DFT results

ordered CsSn₀.₅Ge₀.₅Br₃ (P4/mmm)
functional: PBE+D3
remark: doubtful: the gap is so narrow that the bands may be inverted
reciprocal of the direction-averaged inverse hole effective mass: 0.043 m_e

Hg1 Pb1 Se2 (R3m)
functional: GLLB-SC
reciprocal of the direction-averaged inverse hole effective mass: 1.089 m_e

Mg2Hf2ZrTiO10 (Cm)
functional: DFT-PBEsol
remark: doubtful
reciprocal of the direction-averaged inverse hole effective mass: 1.099 m_e

ordered Ge₁.₅Sn₀.₅SiN₄ (Pm)
functional: DFT (r2SCAN)
reciprocal of the direction-averaged inverse hole effective mass: 1.531 m_e

ZnCdAl4O8 (F-43m)
functional: DFT (LDA)
remark: doubtful
reciprocal of the direction-averaged inverse hole effective mass: 0.898 m_e

lead selenite (PbSeO₃), freestanding sheet
functional: DFT (r2SCAN)
reciprocal of the direction-averaged inverse hole effective mass: 2.134 m_e

Ge1 Hf1 N8 Si4 (I-4)
functional: DFT-PBEsol
remark: doubtful
reciprocal of the direction-averaged inverse hole effective mass: 2.101 m_e

Na10In2Se3S5 (P1)
functional: DFT-PBEsol
reciprocal of the direction-averaged inverse hole effective mass: 0.583 m_e
mixing enthalpy with respect to P21/m Na₅InS₄ and P21/m Na₅InSe₄: 0.819 meV per atom